With rev-vdW-DF2, we obtain for SiCl2F adspecies on the Si termination of NbSi2(10-12) a smallest bond length between Si of the adsorbate and Nb of the surface of 2.60 Å, a smallest bond length between Cl of the adsorbate and Nb of the surface of 2.85 Å, a F–Si bond length in the adsorbate of 1.62 Å and a longest Si-Cl bond length in the adsorbate of 2.23 Å.